Computed values

Mo(321) surface reaction H* + AlCl* → HCl* + Al* by harmonic transition-state theory on rev-vdW-DF2 (remark: this method missed its lab check on barriers; no saddle, and the path may rise further) → lg(kf/s⁻¹) at 200 °C, site-normalised, unit coverages -10.8, lg(kf/s⁻¹) at 300 °C, site-normalised, unit coverages -6.4, lg(kf/s⁻¹) at 400 °C, site-normalised, unit coverages -3.3
the reaction CCHC* → CHC* + C* on Rh(111) by harmonic transition-state theory on optB88-vdW//rev-vdW-DF2 (remark: the same calculation in rev-vdW-DF2 missed its lab check on barriers) → log10 of the forward rate constant in s⁻¹ at 200 °C 2.2, log10 of the forward rate constant in s⁻¹ at 300 °C 4.2, log10 of the forward rate constant in s⁻¹ at 400 °C 5.6, log10 of the reverse rate constant in s⁻¹ at 300 °C, per site at unit coverages 3.6